First-principles data

[DFT (r2SCAN)] D019 Co3Mo (P63/mmc, No. 194), point defect Sb_Co, 1 in 18 (remark: doubtful): cell length a = 5.125 Å, cell parameter along the c axis = 4.172 Å, ⟨d⟩ from the doped site to its 12 NNs = 2.641 Å, per-atom volume change ΔV/V_0 = 4.245 %
[HSE12] Au5Pd4, (001) thin film, about 12 Å thick ({100} on the underlying cubic axes), with Ag for the outermost Au: vacuum work function = 4.77 eV
[DFT-PBEsol] Al2Ga3PAs4 (010) surface (Cm, No. 8), 6.0 Å film: E_vac − E_VBM = 5.24 eV
[DFT (r2SCAN)] Zn2CdSeTe2 (Cm, No. 8), point defect P_Te (next to 2 Cd and 2 Zn), 1 in 12: substitution energy E_sub = 1.34 eV
[TM] TaHfS2Te2 (P3m1, No. 156): density of states N(E) averaged over approximately E_F ± 0.4 eV = 0.450 states/eV per atom
[r2SCANh] CsCaN3O6 (R3): calculated maximum gap around the Fermi energy = 4.171 eV, calculated E_LUMO − E_HOMO = 4.171 eV
[rev-vdW-DF2] Sc5CN4 (I4/m, No. 87): density of states N(E) averaged over approximately E_F ± 0.2 eV = 0.307 states/eV per atom
[hybrid DFT (HSE06)] AlAu4 (010) surface (Cmmm, No. 65), 14.6 Å film: density of states N(E) averaged over approximately E_F ± 0.2 eV = 0.308 states/eV per atom
[DFT (r2SCAN)] MgZr2 (C2/m): volume = 23.5 Å^3/atom
[DFT (r2SCAN)] Ni2La2GeSi (11-20) surface (P-6m2, No. 187), 4.1 Å film: density of states N(E) averaged over approximately E_F ± 0.2 eV = 1.099 states/eV per atom
[TASK] Ir3B2 (Fdd2, No. 43), point defect v_Ir^0 (site 2 of 2), 30-atom cell: density of states N(E) averaged over approximately E_F ± 0.4 eV = 0.486 states/eV per atom
[DFT-PBEsol] NbIrCo (P63/mmc), (11-20) surface, 8.4 Å film: density of states N(E) averaged over approximately E_F ± 0.2 eV = 0.896 states/eV per atom
[WC] Al3GaPd4 (R3, No. 146): density of states N(E) averaged over approximately E_F ± 0.4 eV = 0.274 states/eV per atom
[DFT (LDA)] CsCl-type TlLa (remark: doubtful: it includes the strain energy of another functional's geometry): formation energy per atom = -0.45 eV/atom
[DFT-PBEsol] niobium gallium carbide MAX phase (P63/mmc, No. 194), point defect Hg_Ga, 1 in 8: density of states N(E) averaged over approximately E_F ± 0.4 eV = 0.402 states/eV per atom
[DFT-PBEsol] Cd3Zn2S2Se3 (R3m), Te substituting for S (next to 3 Cd and 1 Zn), 12.5% Te: calculated maximum gap around the Fermi energy = 0.569 eV, calculated E_LUMO − E_HOMO = 0.569 eV